According to r²SCAN, K4PdO4 (space group I4/m) has an O quadrupolar coupling constant CQ (absolute value) of 4.36 MHz and an O NQR frequency ν_NQR (highest line) of 1.19 MHz.
According to r²SCAN, Sc2Fe3Ga4 (space group Fmmm) has a mean atoms-in-molecules (AIM) charge on Sc of 1.49 e, a mean atoms-in-molecules (AIM) charge on Fe of -0.41 e and a mean atoms-in-molecules (AIM) charge on Ga of -0.44 e.
According to r²SCAN, ScRh2Cu (space group P4/mmm) has a mean interband ε″ (800–2500 nm) of 34.
According to HSE, Sm(BH4)3 (space group Fm-3c) (remark: 4f levels left out) has a calculated band gap of 5.82 eV.
At the r²SCAN level, La3In (space group P6_3/mmc) shows a n(In 5p) per atom summed over filled states of 2.1 and an EF-referenced center of mass of the occupied In 5p partial DOS of -1.37 eV.
According to r²SCAN+U, KCrF3 (space group P4/mmm) has an average Bader volume of K of 18.9 Å^3, an average Bader volume of Cr of 9.9 Å^3 and an average Bader volume of F of 14.6 Å^3.
At the r²SCAN level, Zr6MoRu5 (space group Cmmm) shows a n(Zr 4d) per atom summed over filled states of 2.9, an EF-referenced center of mass of the occupied Zr 4d partial DOS of -2.38 eV, a n(Mo 4d) per atom summed over filled states of 5.5, an EF-referenced center of mass of the occupied Mo 4d partial DOS of -1.37 eV, a n(Ru 4d) per atom summed over filled states of 7.4 and an EF-referenced center of mass of the occupied Ru 4d partial DOS of -2.39 eV.
According to r²SCAN, Nb2NiPd (space group P4/mmm) has a mean atoms-in-molecules (AIM) charge on Nb of 0.83 e, a mean atoms-in-molecules (AIM) charge on Ni of -0.60 e and a mean atoms-in-molecules (AIM) charge on Pd of -1.07 e.
According to r²SCAN+U, MnVF5 (space group C2/c) has a me* at 5° from the (100) plane normal of 40 m_0.
At the r²SCAN level, La2ScRh3Ge4 (space group P-4m2) shows an unscreened free-carrier plasma energy ħω_p of 3.95 eV, a minimum principal-axis bare plasma energy ħω_p,min of 2.15 eV, a lowest bulk plasmon energy of 14.95 eV, a LSPR quality factor −ε′/ε″ (λ = 633 nm) of 0.16, a solar absorptance of an opaque sample of 44 % and a luminous transmittance T_lum for a 10 nm thin film of 34 %.
According to HSE, Na2ZrTeS2 (space group C2/m) has a calculated band gap of 1.67 eV.
At the r²SCAN level, BaPd2InAl (space group P4/nmm) shows a barium electric field gradient (Vzz) of 2.13 ×10²¹ V/m², an asymmetry parameter η of the Ba EFG tensor of 0.00, a Ba quadrupolar coupling constant CQ (absolute value) of 12.2 MHz, a Ba NQR frequency ν_NQR (highest line) of 6.08 MHz, an indium electric field gradient (Vzz) of -0.79 ×10²¹ V/m² and an asymmetry parameter η of the In EFG tensor of 0.00.
At the r²SCAN level, BaIr (space group P6_3/mmc) shows an optical reflectivity R at 450 nm of 48 %, an optical reflectivity R at 550 nm of 43 %, an optical reflectivity R at 633 nm of 48 % and an optical reflectivity R at 650 nm of 48 %.
According to r²SCAN, ScVPd6 (space group P4/mmm) has a n(Sc 3d) per atom summed over filled states of 1.7, an EF-referenced center of mass of the occupied Sc 3d partial DOS of -2.73 eV, a n(V 3d) per atom summed over filled states of 3.6, an EF-referenced center of mass of the occupied V 3d partial DOS of -2.01 eV, a n(Pd 4d) per atom summed over filled states of 9.3 and an EF-referenced center of mass of the occupied Pd 4d partial DOS of -2.96 eV.
According to r²SCAN, RbTmO2 (space group R-3m) has a stiffness coefficient c11 of 212 GPa, a stiffness coefficient c12 of 56.9 GPa, a stiffness coefficient c13 of 37.4 GPa, a stiffness coefficient c33 of 173 GPa, a stiffness coefficient c44 of 36.8 GPa and a stiffness coefficient c14 of 7.5 GPa.
According to r²SCAN, NbNi2Zn (space group Pmmn) has a magnetic moment at the Nb site of 0.10 Bohr magnetons and a magnetic moment at the Ni site of 0.31 Bohr magnetons.
According to r²SCAN, La2Pt6Sb (space group C2/m) has a bulk modulus of 149 GPa.
At the r²SCAN level, Zr2V3Ru (space group P63/mmc) shows a bulk modulus −V(∂P/∂V) of 161 GPa.
According to r²SCAN, Ca3Zn2Ga3 (space group Cmcm) has an imaginary part of the interband dielectric function at 3 eV of 9.2 and an imaginary part of the interband dielectric function at 5 eV of 4.7.
According to r²SCAN, PdAgAuIn (space group F-43m) has an imaginary part of the interband dielectric function at 3 eV of 6.8 and an imaginary part of the interband dielectric function at 5 eV of 4.5.
At the r²SCAN+rVV10 level, RbPaCl14 (space group P1) shows a distance between nearest chlorine atoms of 2.06 Å, a nearest-neighbour bond length d(Pa–Cl) of 2.54 Å and a nearest-neighbour bond length d(Rb–Cl) of 3.39 Å.
According to r²SCAN, La6CoIr2Pt (space group R3) has a reflection dip wavelength λ_dip of 420 nm and a dip reflectivity R_dip of 45 %.
According to r²SCAN, Au3In2Ga (space group Cmcm) (remark: metallic, and in good metals electrons carry most of the heat) has an electronic heat conductivity λe at 300 K by the Wiedemann–Franz–Lorenz law of 44 W/mK, a ratio of bulk to shear moduli (K/G) of 4.87, a longitudinal speed of sound of 3.09 km/s, a transverse speed of sound of 1.24 km/s, a mean sound velocity vm of 1.40 km/s, a Debye temperature TD of 152 K and an amorphous limit of the lattice thermal conductivity of 0.41 W/mK.
At the r²SCAN level, BaMgGaSn2 (space group I-4m2) shows a barium electric field gradient (Vzz) of 4.31 ×10²¹ V/m², an asymmetry parameter η of the Ba EFG tensor of 0.00, a Ba quadrupolar coupling constant CQ (absolute value) of 24.6 MHz, a Ba NQR frequency ν_NQR (highest line) of 12.3 MHz, a magnesium electric field gradient (Vzz) of -0.66 ×10²¹ V/m² and an asymmetry parameter η of the Mg EFG tensor of 0.00.